Calculated properties

La₂FeBiO₆ (space group R-3) was studied in PBE (remark: not the ground state), where its heat of formation equals -2.2 eV atom⁻¹.